| formula | case | method | remark | result |
|---|---|---|---|---|
| the fcc Ir(001) / 3.4 O atoms per nm² / fcc Ir(001) junction | listed from the bottom up, close-packed rows parallel | PBEsol with spin–orbit coupling + Landauer transport | the same calculation in r2SCAN missed its lab check on sharp joins of pure metals; an idealized interface | RA 0.232 fΩ m²; mean electron reflection probability 31.1 %; conductance per area from the Landauer formula 1.336 ×10¹⁵ S/m² |
| the asymmetric 27.8° grain boundary (2 -8 7)/(-10 4 1) (Σ13) in fluorite PtAl2 | - | LAK + Landauer transport | the same calculation in r2SCAN missed its lab check on pure metals' clean boundaries; may depend on the cell's size | RA 0.988 fΩ m²; mean probability of electron backscattering into the (2 8̄ 7) grain for incidence from that grain 46.9 %; mean probability of electron backscattering into the (1̄0 4 1) grain for incidence from that grain 47.7 %; conductance per area from the Landauer formula 0.4789 ×10¹⁵ S/m² |
| Σ59 (7-13)[11-2] symmetric tilt grain boundary in rock-salt TiC | - | PBEsol + Landauer transport | the same calculation in r2SCAN missed its lab check on pure metals' clean boundaries | RA 21.4 fΩ m²; mean electron reflection probability 87.2 %; conductance per area from the Landauer formula 0.04070 ×10¹⁵ S/m² |
| bcc Mo(110) / P-3m1 Pt2Al3(11-20) junction | bottom-to-top order, 11:2 surface-cell match, maximum strain 0.6%, 9° twist between close-packed rows of successive crystals | r2SCAN + Landauer transport | this method missed its lab check on sharp joins of pure metals; an idealized interface | RA 2.35 fΩ m²; average electron reflection coefficient, incident from the bottom Mo 77.5 %; mean electron reflection probability, upper Pt₂Al₃ side 45.1 %; conductance per area from the Landauer formula 0.2613 ×10¹⁵ S/m² |
| asymmetric grain boundary in MnP-type NiSi with boundary planes (1 0 0) and (0 1 0) and a misorientation angle of 90° | - | LAK + Landauer transport | the same calculation in r2SCAN missed its lab check on pure metals' clean boundaries; may not be converged | RA 2.03 fΩ m²; mean probability of electron backscattering into the (1 0 0) grain for incidence from that grain 56.6 %; mean probability of electron backscattering into the (0 1 0) grain for incidence from that grain 52.0 %; conductance per area from the Landauer formula 0.2674 ×10¹⁵ S/m² |
| fcc Cu(111) junction with an C areal density of 12 × 10¹⁸ m⁻² between the two Cu leads | listed from the bottom up, close-packed rows parallel, the two leads twinned | LAK + Landauer transport | the same calculation in r2SCAN missed its lab check on sharp joins of pure metals; an idealized interface; a lower structure may exist | RA 0.855 fΩ m²; mean electron reflection probability 48.9 %; conductance per area from the Landauer formula 0.5715 ×10¹⁵ S/m² |
| Rh_Al at the asymmetric Σ75 (3 4̄ 0)/(2 1̄1 10) GB (θ = 52.2°) in CsCl-structured RhAl | antisite coverage 6.01 atoms/nm², most stable arrangement identified | r2SCAN + Landauer transport | this method missed its lab check on pure metals' clean boundaries; a lower structure may exist | RA 4.48 fΩ m²; mean probability of electron backscattering into the (3 4̄ 0) grain for incidence from that grain 65.3 %; mean probability of electron backscattering into the (2 1̄1 10) grain for incidence from that grain 65.1 %; conductance per area from the Landauer formula 0.1455 ×10¹⁵ S/m² |
| Σ41 (443)[1-10] symmetric tilt grain boundary in bcc W | - | PBEsol with spin–orbit coupling + Landauer transport | the same calculation in r2SCAN missed its lab check | RA 1.78 fΩ m²; mean electron reflection probability 58.4 %; conductance per area from the Landauer formula 0.3287 ×10¹⁵ S/m² |